Calculated properties

CuAu-ordered Ga2AsSb in P-4m2, neutral As vacancy, 32-atom cell, from the pure elements
functional: DFT (PBEsol)
ΔE<sub>f</sub>: 3.06 eV

Au2Al in I41/amd, neutral H interstitial, 30-atom cell, Au-rich
functional: DFT (PBEsol)
ΔE<sub>f</sub>: 0.70 eV

Ti<sub>6</sub>PtGe<sub>2</sub> in P-62m, Pt<sub>Ti</sub>[0] defect (13-fold site), 27-atom cell, μ<sub>i</sub> = μ<sub>i</sub>(pure element)
functional: BEEF-vdW
remark: doubtful: it includes the strain energy of another functional's geometry
ΔE<sub>f</sub>: 0.25 eV

Ta2Pt9Ag in P4/mmm, neutral Pt vacancy (site 2 of 4), 24-atom cell, from the pure elements
functional: hybrid DFT (HSE06)
remark: doubtful: it includes the strain energy of another functional's geometry
ΔE<sub>f</sub>: 2.30 eV

HfZr<sub>4</sub>Ag in P4/mmm, Vac<sub>Hf</sub>[0] defect, 24-atom cell, μ<sub>i</sub> = μ<sub>i</sub>(pure element)
functional: hybrid DFT (HSE06)
remark: doubtful: it includes the strain energy of another functional's geometry
ΔE<sub>f</sub>: 2.37 eV

La<sub>2</sub>Ni<sub>3</sub>Zn<sub>5</sub> in P-4m2, Vac<sub>Ni</sub>[0] defect (4-fold site), 30-atom cell, μ<sub>i</sub> = μ<sub>i</sub>(pure element)
functional: PET-OMat-S (machine-learned potential)
ΔE<sub>f</sub>: 0.88 eV

SrAg<sub>4</sub>Ge<sub>2</sub> in P2/m, Vac<sub>Ge</sub>[0] defect, 28-atom cell, μ<sub>i</sub> = μ<sub>i</sub>(pure element)
functional: BLYP
remark: doubtful: it includes the strain energy of another functional's geometry
ΔE<sub>f</sub>: 0.16 eV

NiCu<sub>3</sub>Al<sub>6</sub> in P3m1, Vac<sub>Cu</sub>[0] defect (site 3 of 3), 30-atom cell, μ<sub>i</sub> = μ<sub>i</sub>(pure element)
functional: r2SCAN-L
remark: doubtful: it includes the strain energy of another functional's geometry
ΔE<sub>f</sub>: 0.70 eV

Ga8N7P in Cm, neutral Ga vacancy (site 4 of 6), 32-atom cell, from the pure elements
functional: r2SCAN+D3(BJ)-ATM
ΔE<sub>f</sub>: 3.60 eV

Hf<sub>2</sub>InN in R3m, Hf<sub>In</sub>[0] defect, 28-atom cell, μ<sub>i</sub> = μ<sub>i</sub>(pure element)
functional: r2SCAN+D3(BJ)-ATM
ΔE<sub>f</sub>: 0.80 eV

Mo<sub>15</sub>Co in Pm-3m, Vac<sub>Mo</sub>[0] defect (site 4 of 4), supercell of 32 atoms, under molybdenum-rich conditions
functional: DFT (PBEsol)
ΔE<sub>f</sub>: 2.72 eV

MgRh<sub>2</sub>NiC in P4/mmm, Vac<sub>Rh</sub>[0] defect, 30-atom cell, μ<sub>i</sub> = μ<sub>i</sub>(pure element)
functional: optB88-vdW
remark: doubtful: it includes the strain energy of another functional's geometry
ΔE<sub>f</sub>: 1.05 eV

GeTiTe<sub>3</sub>, Te<sub>Ti</sub>[0] defect in a sheet, 30-atom cell, μ<sub>i</sub> = μ<sub>i</sub>(pure element)
functional: hybrid DFT (HSE06)
remark: doubtful: it includes the strain energy of another functional's geometry
ΔE<sub>f</sub>: 0.33 eV

Ba<sub>4</sub>BiSe<sub>2</sub> in I4<sub>1</sub>/amd, Vac<sub>Bi</sub>[0] defect, 28-atom cell, μ<sub>i</sub> = μ<sub>i</sub>(pure element)
functional: DFT (PBEsol)
ΔE<sub>f</sub>: 3.30 eV

Ga2Al2PAs3 in Pmm2, neutral H interstitial, 32-atom cell, from the pure elements
functional: DFT (PBEsol)
ΔE<sub>f</sub>: 1.80 eV

Ti<sub>2</sub>ZnAl in P4/mmm, Ti<sub>Zn</sub>[0] defect, 32-atom cell, μ<sub>i</sub> = μ<sub>i</sub>(pure element)
functional: r2SCAN+D3(BJ)-ATM
ΔE<sub>f</sub>: 1.01 eV